r2SCAN meta-GGA predicts that C2NbW [Pmm2] (+3% [100] uniaxial strain) has a maximum first-shell bond length around tungsten of 2.251 angstrom and an average strain perpendicular to the loading direction of -0.559 %. r²SCAN+D3(BJ) predicts that ordered Mo0.25W0.75S2 [Imm2] (-1.5% [100] uniaxial strain) has a maximum first-shell bond length around tungsten of 2.410 angstrom and an average strain perpendicular to the loading direction of 0.279 %. r2SCAN meta-GGA predicts that Mo4Nb2W [Fmm2] (P = 6 GPa) has a maximum first-shell bond length around tungsten of 3.211 angstrom and a relative change in volume ΔV/V0 of -2.272 %. DFT (PBEsol) gives MoO8RuW [Cm] (-0.75% isotropic strain within the (100) plane) a maximum first-shell bond length around tungsten of 2.119 angstrom and an εzz (z normal to the (100) plane) of 0.525 %.